DFT results

crystal, space group, case, method, result
monoclinic C₂SO₄F₄, P2₁/c, (001) face, r2SCAN+rVV10, γ_surf 0.11 J m-2
orthorhombic Zn₂GaO₃(NO₃), Pbca, -, r2SCAN+rVV10, magnetic moment per atom 0.00 μB per atom
rhombohedral BeWN₂, R3m, -, DFT (r2SCAN), G 196 GPa; E 485 GPa
rhombohedral V₄MnNiIrSn, R3̄m, -, DFT (r2SCAN), atomic volume 14.2 A^3/atom
orthorhombic Zr₅GaBi₂, Pnma, -, r2SCAN+rVV10, atomic volume 22.4 A^3/atom
NaCaNi2Ti8N12, Pmma, (100) surface, DFT (r2SCAN), γ_surf 1.38 J m-2
RuNb2O6, P321, -, DFT (r2SCAN), theoretical minimum direct energy gap 1.47 eV
Sr2Ge2Si, Pmmn, -, DFT (r2SCAN), atomic volume 27.9 A^3/atom
rhombohedral Fe₈Si, R3̄, "double counting: fixed, bands: pbesol, kelvin: 600", "PBEsol+DMFT at 600 K with a fixed double counting, paramagnetic", "DMFT bandgap Eg in the PM phase 0.0 eV; DMFT long-time local moment along one axis in the paramagnetic state, maximum over sites 1.76 Bohr magnetons; largest instantaneous local magnetic moment along one axis from DMFT 2.32 Bohr magnetons"
SrLa, P-3, no spin, DFT (r2SCAN), atomic volume 46.7 A^3/atom
monoclinic Cu₂RuO₅, C2/c, -, DFT (r2SCAN), theoretical density 6.54 g/cc; energy relative to the most stable decomposition products 51 meV per atom; cohesion energy 4.34 eV/atom; DOS at the Fermi level 0.26 per eV per atom
rhombohedral Mg₈Co₃Cu₅Sb₈, R3m, "double counting: fixed, bands: pbesol, kelvin: 600", "PBEsol+DMFT at 600 K with a fixed double counting, paramagnetic", "DMFT bandgap Eg in the PM phase 0.0 eV; m*/m_band (DMFT) 1.47; DMFT-calculated electronic heat capacity coefficient per f.u. 41.4 mJ/(mol K²); DMFT long-time local moment along one axis in the paramagnetic state, maximum over sites 0.44 Bohr magnetons; largest instantaneous local magnetic moment along one axis from DMFT 1.37 Bohr magnetons"